First-principles data

1. non-crystalline InGaZnO4 formed by cooling at 3 kelvin per picosecond, O atom (bonded to 4 In at 2.16 to 2.40 Å), no defects, quench #3: DFT (r2SCAN) (remark: such values missed their lab check; a learned potential made the glass) nuclear quadrupole coupling constant C_Q of ¹⁷O 1.31 MHz, electric-field-gradient (EFG) asymmetry η 0.40